Calculated properties

bilayer of GaSe-type GaInSe2 (Se-In-Ga-Se from the bottom) on ZrSe2 sliding from AbC AccA to AbC BaaB stacking, bottom-up stacking notation, uppercase anions, strained into a commensurate 1×1 cell
functional: DFT-LDA
remark: not checked against measurements
interlayer shear strength (τ_max) starting from AbC AccA stacking: 413 MPa